formula; space group; case; theory; result
MgAl2O4 spinel; Fd-3m; S on O's site; DFT (r2SCAN); "Bader charge of the S atom (defect charge +4) 0.95 e; Bader charge of the S atom (defect charge +2) -0.46 e; Bader charge of the S atom (defect charge +1) -1.08 e; Bader charge of the S atom (defect charge 0) -1.65 e"
zinc-blende CdTe; F-43m; S on Te's site; r2SCAN+rVV10; Bader charge of the S atom (defect charge 0) -0.93 e